First-principles data

| Crystal | Space group | Method | CIELAB lightness | a* | Yellowness (b*) | CIELAB chroma C* |
|---|---|---|---|---|---|---|
| BaYAu₂Sb₂ (barium yttrium gold antimonide) | P-3m1, trigonal | r2SCAN+rVV10 | 77 | -1 | 9 | 9 |